First-principles data

MnP-type PdSi in Pnma, (010) surface, 6.9 Å film | r²SCAN | density of states N(E) averaged over approximately EF ± 0.2 eV: 0.353 states/eV per atom
Al1 Ga1 O3 in R32, Ge-for-Al substitution (Ge_Al), sublattice concentration 1/8 | optB88-vdW (remark: doubtful: it includes the strain energy of another functional's geometry) | substitution energy: 6.12 eV
Al6 As2 P3 Sb1 in C2 | PBE | effective mass of electrons: 0.29 m_0
Pb4Se3S in Pm-3m | PBE | bulk modulus: 48 GPa
Al1 As2 Ga2 Sb1(100) slab in I-4m2, 8.4 Å thick layer | PET-OMat-S+D3(BJ) (machine-learned potential) | surface energy per unit area: 0.77 J/m2
Cl1 F1 Li2(11-20) slab in P3m1, 7.1 Å thick layer | RPBE | E_vac − E_VBM: 7.21 eV
Hf3CN2 in I4/mmm, (001) surface, 13.8 Å film | PBE | vacuum work function: 2.38 eV
Cl2 N2 Ti1 Zr1 in P2/m | HSEsol | calculated min. direct gap: 2.598 eV
Li2 N2 O5 S1 in C2 | LDA | formation enthalpy: -1.07 eV atom⁻¹
Mg6Sb3As in R-3m | SCAN | harmonic mean of the directional hole effective masses: 0.363 m_0
Ga1 In5 Se3 Te3 in Cm, 2D form, N = 2 layers | PBE0@PBE (remark: doubtful) | conduction band minimum below the vacuum level: 3.71 eV
As4 Sc3 Th1 in Pm-3m, Ta-for-Th substitution (Ta_Th), sublattice concentration 1/4 | rev-vdW-DF2 | density of states N(E) averaged over approximately EF ± 0.4 eV: 0.307 states/eV per atom